Simulation summary

According to PET-OMat-S (machine-learned potential), WMoNi₄ in C2/m, No. 12 (remark: without LO-TO splitting) has a highest-frequency Γ mode without LO–TO splitting of 270 cm⁻¹.
At the PET-OMat-S (machine-learned potential) level, TaNbP₂ in Pc, No. 7 (remark: without LO-TO splitting) shows a highest-frequency Γ mode without LO–TO splitting of 395 cm⁻¹.
At the SevenNet-l3i5 (machine-learned potential) level, ScZnAlO₄ in R3m, No. 160 (remark: without LO-TO splitting) shows a highest-frequency Γ mode without LO–TO splitting of 676 cm⁻¹.
According to DFT (PBEsol), Ti2Pt2GeSi in R3m (remark: without LO-TO splitting) has a highest-frequency Γ mode without LO–TO splitting of 325 cm⁻¹.
According to PET-OMAD-S+D3(BJ) (machine-learned potential), InGaSeTe in Cm, No. 8 (remark: doubtful: it relaxed to a cell whose proportions differ from the given one's by over 8%; without LO-TO splitting) has a highest-frequency Γ mode without LO–TO splitting of 234 cm⁻¹.
At the PET-OMAD-S (machine-learned potential) level, Zn₂SeTe in P3m1, No. 156 (remark: without LO-TO splitting) shows a highest-frequency Γ mode without LO–TO splitting of 210 cm⁻¹.
At the MACE-MPA-0 (machine-learned potential) level, CdCoTe₂ in R3m, No. 160 (remark: not the ground state; without LO-TO splitting) shows a highest-frequency Γ mode without LO–TO splitting of 176 cm⁻¹.
According to PET-OMAD-S (machine-learned potential), SnSi₂Ge₃ in P3m1, No. 156 (remark: without LO-TO splitting) has a highest-frequency Γ mode without LO–TO splitting of 380 cm⁻¹.
At the DFT (PBEsol) level, Cu₂GaAlO₄ in P3̄m1, No. 164 (remark: without LO-TO splitting) shows a highest-frequency Γ mode without LO–TO splitting of 775 cm⁻¹.
According to DFT (PBEsol), TaNbP₄ in Cm, No. 8 (remark: without LO-TO splitting) has a highest-frequency Γ mode without LO–TO splitting of 445 cm⁻¹.
At the DFT (PBEsol) level, Al2PAs in R3m (remark: without LO-TO splitting) shows a highest-frequency Γ mode without LO–TO splitting of 417 cm⁻¹.
According to DFT (PBE), Ta2MoCo in Fm-3m (remark: without LO-TO splitting) has a highest-frequency Γ mode without LO–TO splitting of 233 cm⁻¹.
According to DFT (PBEsol), TaSiC2 in R3m (remark: without LO-TO splitting) has a highest-frequency Γ mode without LO–TO splitting of 719 cm⁻¹.
According to SevenNet-l3i5 (machine-learned potential), Mo₂CoNi in Pmmm, No. 47 (remark: without LO-TO splitting) has a highest-frequency Γ mode without LO–TO splitting of 255 cm⁻¹.
According to PET-MAD-S 1.6+D3(BJ) (machine-learned potential), BiSbSeTe₂ in R3m, No. 160 (remark: without LO-TO splitting) has a highest-frequency Γ mode without LO–TO splitting of 176 cm⁻¹.
At the PET-OMat-S (machine-learned potential) level, MgCdZn3S5 in R3m (remark: without LO-TO splitting) shows a highest-frequency Γ mode without LO–TO splitting of 377 cm⁻¹.
According to DFT (PBEsol), Nb₂As₃P in Cm, No. 8 (remark: without LO-TO splitting) has a highest-frequency Γ mode without LO–TO splitting of 348 cm⁻¹.
According to PET-MAD-S 1.6 (machine-learned potential), TiSnS₄ in Imma, No. 74 (remark: without LO-TO splitting) has a highest-frequency Γ mode without LO–TO splitting of 365 cm⁻¹.
At the DFT-LDA level, Cd₂HgCl₆ in C2/m, No. 12 (remark: without LO-TO splitting) shows a highest-frequency Γ mode without LO–TO splitting of 233 cm⁻¹.
At the DFT (PBEsol) level, NiCdZnSn in P3m1, No. 156 (remark: without LO-TO splitting) shows a highest-frequency Γ mode without LO–TO splitting of 264 cm⁻¹.
At the DFT (PBEsol) level, WGeSi in I4mm, No. 107 (remark: without LO-TO splitting) shows a highest-frequency Γ mode without LO–TO splitting of 372 cm⁻¹.
According to DFT (PBEsol), Ba₂HF₃ in R3m, No. 160 (remark: without LO-TO splitting) has a highest-frequency Γ mode without LO–TO splitting of 804 cm⁻¹.
At the PET-OMat-S (machine-learned potential) level, FePt₂Ni in Pmmm, No. 47 (remark: without LO-TO splitting) shows a highest-frequency Γ mode without LO–TO splitting of 243 cm⁻¹.
At the PET-OMAD-S (machine-learned potential) level, Pb₂SSe in C2/m, No. 12 (remark: without LO-TO splitting) shows a highest-frequency Γ mode without LO–TO splitting of 194 cm⁻¹.
At the DFT (PBE) level, Cs₂ClBr in R3̄m, No. 166 (remark: without LO-TO splitting) shows a highest-frequency Γ mode without LO–TO splitting of 107 cm⁻¹.
At the SevenNet-l3i5 (machine-learned potential) level, CuCrF4 in Cmmm (remark: without LO-TO splitting) shows a highest-frequency Γ mode without LO–TO splitting of 473 cm⁻¹.
At the PET-MAD-S 1.6 (machine-learned potential) level, ThCd₃ in P6₃/mmc, No. 194 (remark: without LO-TO splitting) shows a highest-frequency Γ mode without LO–TO splitting of 144 cm⁻¹.
At the EAM (force field) level, PdNiAu2 in P4/mmm (remark: without LO-TO splitting) shows a highest-frequency Γ mode without LO–TO splitting of 199 cm⁻¹.
At the DFT (PBE) level, Ga3SbS4 in I4/mmm (remark: without LO-TO splitting) shows a highest-frequency Γ mode without LO–TO splitting of 189 cm⁻¹.
According to DFT (r2SCAN), ScInN₂ in P4/mmm, No. 123 (remark: without LO-TO splitting) has a highest-frequency Γ mode without LO–TO splitting of 527 cm⁻¹.
At the DFT (PBE) level, MnCuZn2 in P4/mmm (remark: without LO-TO splitting) shows a highest-frequency Γ mode without LO–TO splitting of 236 cm⁻¹.
According to SevenNet-l3i5 (machine-learned potential), La₃LuO₆ in Cm, No. 8 (remark: without LO-TO splitting) has a highest-frequency Γ mode without LO–TO splitting of 537 cm⁻¹.